First-principles data

Q: What does HSE06 give for TaSbRh6 (space group P4/mmm) (1 + 1 superlattice)?
A: The elastic Debye temperature is 442.6 K.

Q: What does PBEsol give for ordered Rb0.5K0.5BaP (space group P-4m2, #115) (superlattice period 1 + 1)?
A: The elastic Debye temperature is 178.9 K.

Q: What does MACE-MPA-0+D3(BJ) (machine-learned potential) give for ordered In0.5Ga0.5As (space group P3m1, #156) (superlattice period 1 + 1)?
A: The elastic Debye temperature is 241.7 K.

Q: What does MACE-MPA-0 (machine-learned potential) give for Co3NiSr4 (space group Pmm2, #25)?
A: The elastic Debye temperature is 212.0 K.

Task: estimate the PET-OMAD-S (machine-learned potential) result for Cd2N3Ta (space group Cmc21, #36).
Answer: elastic Debye temperature 292.7 K

Task: estimate the MACE-MPA-0 (machine-learned potential) result for ordered Zr0.5Ti0.5Pd2 (space group Cmmm, #65).
Answer: elastic Debye temperature 272.1 K

Task: estimate the PET-OMat-S (machine-learned potential) result for Al2CIrNi4Ru (space group P4mm, #99) (superlattice period 1 + 1).
Answer: elastic Debye temperature 436.7 K

Task: estimate the PBEsol result for Si4TaTi (space group F222, #22) (superlattice period 1 + 1).
Answer: elastic Debye temperature 600.4 K

Task: estimate the MACE-MPA-0 (machine-learned potential) result for Ag3Cu2Zr (space group Imm2, #44).
Answer: elastic Debye temperature 302.4 K

Task: estimate the PET-OMAD-S (machine-learned potential) result for CdCu2GeS2Se2 (space group Fmm2, #42) (superlattice period 1 + 1).
Answer: elastic Debye temperature 258.4 K

Task: estimate the MACE-MPA-0 (machine-learned potential) result for BiCl2O4PbSbSn (space group Amm2, #38) (superlattice period 1 + 1).
Answer: elastic Debye temperature 187.3 K

Q: What does r2SCAN give for LaCoInGaBi (space group Pmm2) (2 + 2 superlattice)?
A: The elastic Debye temperature is 209.6 K.

Task: estimate the PET-MAD-S 1.6 (machine-learned potential) result for Pd6SeS (space group Amm2) (1 + 1 superlattice).
Answer: elastic Debye temperature 232.3 K

Q: What does PET-MAD-S 1.6 (machine-learned potential) give for GeMo2NbSiZr (space group Pm, #6) (superlattice period 1 + 1)?
A: The elastic Debye temperature is 448.2 K.

Q: What does PBEsol give for AsBiPb2Rb2 (space group P3m1, #156)?
A: The elastic Debye temperature is 130.5 K.

Q: What does PET-OMAD-S (machine-learned potential) give for InPdV4 (space group Cmmm, #65)?
A: The elastic Debye temperature is 366.7 K.

Task: estimate the PBEsol result for MgZnSi (space group P42/mmc) (1 + 1 superlattice).
Answer: elastic Debye temperature 391.6 K

Task: estimate the PET-OMat-S (machine-learned potential) result for Co2CuSn (space group Amm2, #38).
Answer: elastic Debye temperature 331.6 K

Q: What does SevenNet-0 (machine-learned potential) give for SrNiSn (space group C2/m)?
A: The elastic Debye temperature is 193.9 K.

Q: What does PET-OMat-S (machine-learned potential) give for ordered ZnTe0.25S0.25Se0.5 (space group I-4, #82) (superlattice period 1 + 1)?
A: The elastic Debye temperature is 266.6 K.

Task: estimate the PBEsol result for Fe2Ni2TaZn (space group Imm2, #44) (superlattice period 1 + 1).
Answer: elastic Debye temperature 402.2 K

Q: What does EAM (force field) give for Ni6PdPt (space group P-6m2, #187) (superlattice period 1 + 1)?
A: The elastic Debye temperature is 332.4 K.

Task: estimate the PBEsol result for Co3Nb2Ru (space group R-3m, #166).
Answer: elastic Debye temperature 487.9 K

Q: What does PBEsol give for ordered AlSb0.5As0.5 (space group P-6m2, #187) (superlattice period 3 + 3)?
A: The elastic Debye temperature is 286.9 K.

Task: estimate the PET-MAD-S 1.6 (machine-learned potential) result for HgIn4S2Se (space group P2/m, #10).
Answer: elastic Debye temperature 186.4 K

Task: estimate the PET-OMAD-S (machine-learned potential) result for AsPRu3 (space group P3m1, #156) (superlattice period 1 + 1).
Answer: elastic Debye temperature 347.3 K

Task: estimate the PBEsol result for AuCuGaGeLa (space group P-4m2, #115) (superlattice period 2 + 2).
Answer: elastic Debye temperature 250.1 K

Task: estimate the CHGNet 0.3.0 (machine-learned potential) result for BrClCrFIn (space group Pmmm, #47) (superlattice period 1 + 1) (remark: doubtful: it relaxed to a cell whose proportions differ from the given one's by over 8%).
Answer: elastic Debye temperature 170.4 K

Task: estimate the SevenNet-0 (machine-learned potential) result for Pb3SnTe4 (space group C2/m, #12).
Answer: elastic Debye temperature 173.3 K

Q: What does MACE-MPA-0 (machine-learned potential) give for AlRe2V2W (space group Imm2, #44) (superlattice period 1 + 1)?
A: The elastic Debye temperature is 331.6 K.

Q: What does PBEsol give for MoCoIr2 (space group P4/mmm)?
A: The elastic Debye temperature is 472.1 K.

Task: estimate the SevenNet-0 (machine-learned potential) result for GeNiRuSiSr (space group Imm2, #44) (superlattice period 1 + 1).
Answer: elastic Debye temperature 273.9 K